Computed values

[PBEsol on HSE06 geometries] HfZrO4 (Pc), Y on Zr's site, polar orthorhombic phase, Hf and Zr in alternate (001) planes, charge +1, spin 1, about C1 symmetry (remark: a lower, rearranged state exists): total spin-up minus spin-down population of the Hf atoms = -0.04 electrons, total spin-up minus spin-down population of the O atoms = 2.07 electrons, total spin-up minus spin-down population of the Y atoms = 0.00 electrons, total spin-up minus spin-down population of the Zr atoms = -0.03 electrons
[HSE06] monoclinic hafnium dioxide (P2₁/c), Sn_Hf–W_Hf pair, charge +1, spin 1/2, about C1 symmetry: total spin-up minus spin-down population of the Hf atoms = 0.03 electrons, total spin-up minus spin-down population of the O atoms = 0.21 electrons, total spin-up minus spin-down population of the Sn atoms = 0.00 electrons, total spin-up minus spin-down population of the W atoms = 0.76 electrons
[r2SCAN on HSE06 geometries] zircon-type hafnium(IV) silicate, N_O–N_O pair, charge +1, spin 1/2, about C1 symmetry (remark: a lower, rearranged state exists): total spin-up minus spin-down population of the Hf atoms = 0.04 electrons, total spin-up minus spin-down population of the N atoms = 0.83 electrons, total spin-up minus spin-down population of the O atoms = 0.10 electrons, total spin-up minus spin-down population of the Si atoms = 0.03 electrons
[DD-PBE0 on HSE06 geometries] cubic Y2O3 (Ia-3), Hf on Y's site next to interstitial O, charge 0, spin 1/2, on the Y site with 6 O at a mean 2.28 Å, about C1 symmetry (remark: this charge is never the stable one): total spin-up minus spin-down population of the Hf atoms = -0.01 electrons, total spin-up minus spin-down population of the O atoms = 1.01 electrons, total spin-up minus spin-down population of the Y atoms = 0.00 electrons